## fersmite (calcium metaniobate)
the study of doping limits (r2SCAN, against HSE06's band edges) results
p-type pinning energy relative to the VBM: 1.76 eV

## Si2Se (Cmcm, No. 63)
the study of doping limits (r2SCAN+rVV10, against HSE06's band edges) results
p-type pinning energy relative to the VBM: -0.97 eV

## calcium pyrovanadate (C2/m, No. 12)
the study of doping limits (r2SCAN, against HSE06's band edges) results
p-type pinning energy relative to the VBM: 1.74 eV
E_C − E_F at the n-type doping limit: 0.04 eV

## Y2ZnO4 (Fd-3m)
the study of doping limits (r2SCAN, against HSE06's band edges) results
p-type pinning energy relative to the VBM: 2.79 eV
E_C − E_F at the n-type doping limit: 0.74 eV